According to r²SCAN+U, NiMgSi2O6 in C2/c, monoclinic has a min. optical phonon freq. (Γ point) of 161 1/cm. At the r²SCAN+U level, CrP2O7 in P21, monoclinic shows a min. optical phonon freq. (Γ point) of 74 1/cm. According to r²SCAN+rVV10, defect chalcopyrite zinc gallium telluride has a min. optical phonon freq. (Γ point) of 61 1/cm, a highest zone-centre vibrational frequency including the LO shift of 226 1/cm and a dielectric factor 1/ε∞ − 1/ε0 in the Fröhlich coupling of 0.0242. At the r²SCAN+U level, CuCa5O6 in C2/m, monoclinic shows a min. optical phonon freq. (Γ point) of 74 1/cm. At the DFT (PBEsol) level, Ga2RuY in Pnma, orthorhombic shows a min. optical phonon freq. (Γ point) of 68 1/cm, a frequency of the highest optical mode at q = 0 neglecting LO–TO splitting of 277 1/cm and a vibrational frequency of yttrium moving in phase with its own copies of 134.5 1/cm. At the r²SCAN+rVV10 level, ordered In0.875Al0.125As in F-43m, cubic shows a min. optical phonon freq. (Γ point) of 42 1/cm, a highest zone-centre vibrational frequency including the LO shift of 327 1/cm and a maximum principal static relative permittivity of 14.7. At the r²SCAN+U level, MoLaO4 in C2/c, monoclinic shows a min. optical phonon freq. (Γ point) of 108 1/cm. At the r²SCAN+U level, MnNiAg2O4 in P2/m, monoclinic shows a min. optical phonon freq. (Γ point) of 81 1/cm. At the r²SCAN+U level, Ti8Gd7O26 in P1, triclinic shows a min. optical phonon freq. (Γ point) of 31 1/cm. At the r²SCAN+rVV10 level, barium zinc fluoride in Cmc21, orthorhombic shows a min. optical phonon freq. (Γ point) of 58 1/cm and a highest zone-centre vibrational frequency including the LO shift of 513 1/cm. At the r²SCAN+U level, RhFeZnO4 in Imma, orthorhombic shows a min. optical phonon freq. (Γ point) of 131 1/cm. According to DFT (r2SCAN), tetragonal gadolinium molybdate has a min. optical phonon freq. (Γ point) of 36 1/cm.